DFT results

[r²SCAN+U] V4OF11 (C2): magnetisation = 0.41 T
[r2SCAN] Fe3RuSc2 (#194): magnetisation = 0.80 T, spin polarisation at Fermi level = -18 %
[r2SCAN] Co2LaMn (#59): magnetisation = 0.93 T, spin polarisation at Fermi level = -45 %
[r2SCAN] Au2Cs5 (#15): magnetisation = 0.014 T, spin polarisation at Fermi level = -12 %
[r2SCAN] WCo3Ni4 (I4/mmm): magnetisation = 0.85 T, spin polarisation at Fermi level = -48 %
[r2SCAN] C3SSc6 (#11): magnetisation = 0.060 T, spin polarisation at Fermi level = -12 %
[r²SCAN+U] CrF9Tl3Zn2 (#12): magnetisation = 0.22 T
[r2SCAN] Ti2V4Fe3C3 (C2/c): magnetisation = 0.44 T, spin polarisation at Fermi level = 17 %
[r2SCAN] YSc2Ir (Cmcm): magnetisation = 0.12 T, spin polarisation at Fermi level = 7 %
[r2SCAN] Ba3O5Pt (#127): magnetisation = 0.14 T, spin polarisation at Fermi level = -100 %
[r2SCAN] AlCu2La5 (#140): magnetisation = 0.038 T, spin polarisation at Fermi level = 5 %
[r2SCAN] Ge4Ni15Si (#123): magnetisation = 0.030 T, spin polarisation at Fermi level = -36 %